Within r2SCAN+rVV10, HgZnTe2 (P-4m2) (T = 300 K) is found to have a κ_lat (a axis) of 1.7 W/(m K), a LTC along the b-axis of 1.7 W/(m K) and a κ_L along c of 1.1 W/(m K). BaMo3(BO3)4 (C2) was studied in r2SCAN+U, where its mean Ba on-site force constant equals 143 N/m, its mean Mo on-site force constant equals 385 N/m, its mean B on-site force constant equals 595 N/m and its mean O on-site force constant equals 330 N/m.